compound; symmetry; system; theory; remark; result
RuMo; P-6m2; on the lattice of RuIr; GGA-PBEsol; -; "resistivity times mean free path, ρλ (in the basal plane) 5.055 10⁻¹⁶ Ω m²; resistivity times mean free path, ρλ (along c) 6.542 10⁻¹⁶ Ω m²"
MoSTe; R3m; -; DFT-LDA; -; volume 20.4 Å³/atom
LuAgSe₂; P2₁2₁2₁; +2.4% uniaxial strain along [100], other dimensions held; AM05; -; theoretical smallest direct gap 1.256 eV
ordered W₀.₇₅Mo₀.₂₅SSe; P3m1; -1.2% uniaxial strain along [1-100]; PBE+D3(BJ); -; "lattice constant a 3.186 Å; lattice constant c 24.96 Å; density 8.198 g/cm³; mean distance to the nearest neighbour 2.451 Å; shortest distance from W to its first shell of neighbours 2.403 Å; longest distance from W to its first shell of neighbours 2.532 Å"
Ga₂InN₃; P3̄m1; -; GGA-PBEsol; -; "elastic constant C33 447.4 GPa; elastic constant C44 115.5 GPa; Poisson's ratio (Hill average) 0.257; longitudinal speed of sound in a polycrystal 6.873 km/s; transverse speed of sound in a polycrystal 3.932 km/s; elastic Debye temperature 595.2 K"
ordered ZnGe₀.₂₅Si₀.₇₅N₂; P4̄; -; PBE0@PBE; -; theoretical band gap 5.13 eV
ordered Sn₀.₅Ge₀.₅; Fmmm; +1.5% shear strain between [010] and [100]; PET-OMAD-S (machine-learned potential); -; lowest optical phonon at the zone centre (negative if imaginary) 42.65 cm⁻¹
Mn₃InO₆; R3; -; PET-OMat-S (machine-learned potential); "not the ground state; without LO-TO splitting"; highest zone-center phonon 548 cm-1
YScGaN₃; I4mm; -; GGA-PBEsol; -; formation energy -1.26 eV/atom
RuMoSi₄; Cmme; -; RPBE; -; density of states within about 0.4 eV of the Fermi level 0.184 states/eV per atom
InBP₂; P4̄m2; -; r²SCAN; -; volume 17.9 Å³/atom
Dy4Ni2InGe4; C2/m; -; GGA-PBE; -; formation energy -0.79 eV/atom
WMo₂Pt₆; C2/m; -0.8% uniaxial strain along [001]; SCAN; -; density of states within about 0.2 eV of the Fermi level 0.518 states/eV per atom
AgHgO; P4/mmm; at 2.5 GPa; r²SCAN; -; "density of states within about 0.2 eV of the Fermi level 0.388 states/eV per atom; mean Fermi velocity 5.567 10⁵ m/s"
SiSSe; P3m1; -; GGA-PBEsol; -; theoretical smallest direct gap 1.384 eV
Ti₂ZrSnO₈; I4̄; -; PET-OMAD-S+D3(BJ) (machine-learned potential); -; volume 10.4 Å³/atom